Computed values

Formula; Space group; Case; Functional; Result
Cu3Au-type Ni3Sn; -; neutral vacancy on the tin sublattice (V_Sn), Sn-rich; r²SCAN; E_f (unrelaxed) 3.49 eV
CaTiF5; C2/c; (11-2) surface, ending in F over F and F; r²SCAN+U; displacement of surface fluorine atoms away from the middle of the slab -0.03 Å